First-principles data

Within HSE06 hybrid DFT, Zr2Cu2Zn in P4/mbm is found to have a D(E) averaged from about 0.4 eV below to about 0.4 eV above E_F of 0.668 states/eV per atom. Within r2SCAN meta-GGA, La substituting for Ba in Ba2NiOsO6 in Fm-3m (1 in 8) is found to have a D(E) averaged from about 0.4 eV below to about 0.4 eV above E_F of 0.327 states/eV per atom, an electron spin polarization in an energy window around E_F of 99.73 %, a net spin magnetization integrated over the cell of 17 Bohr magnetons and a largest on-site spin moment of 1.739 Bohr magnetons. Pd3NiGe4 in Pm was studied in DFT (PBEsol), where its D(E) averaged from about 0.4 eV below to about 0.4 eV above E_F equals 0.299 states/eV per atom. Within r2SCAN+SOC, a neutral Ge vacancy (next to 2 Ge and 8 Ta) in Ta4VGe3 in C2/c (32-atom cell) is found to have a D(E) averaged from about 0.4 eV below to about 0.4 eV above E_F of 0.503 states/eV per atom. The point defect V_Fe (q = 0) (next to 6 Fe and 2 Ti) in Fe7Ti in Im-3m, #229 (supercell of 32 atoms) was studied in DFT (PBEsol) (remark: doubtful), where its D(E) averaged from about 0.4 eV below to about 0.4 eV above E_F equals 0.897 states/eV per atom, its electron spin polarization in an energy window around E_F equals 13.10 %, its net spin magnetization integrated over the cell equals 50.41 Bohr magnetons and its largest on-site spin moment equals 2.278 Bohr magnetons. TcTlCsFCl5 in Imm2, #44 was studied in r2SCAN meta-GGA (remark: doubtful: the average over energy may be far from the value at the Fermi level itself, and can even change the other way), where its D(E) averaged from about 0.4 eV below to about 0.4 eV above E_F equals 0.884 states/eV per atom. The point defect Al_Sc (q = 0) in Al3AuSc2 in R-3m, #166 (supercell of 24 atoms) was studied in DFT (PBEsol), where its D(E) averaged from about 0.4 eV below to about 0.4 eV above E_F equals 0.647 states/eV per atom. Within r2SCAN meta-GGA, the point defect As_P in ordered Sc3PTe1.5S0.5 in P-1, #2 (1 in every 6 substituted) is found to have a D(E) averaged from about 0.4 eV below to about 0.4 eV above E_F of 0.453 states/eV per atom.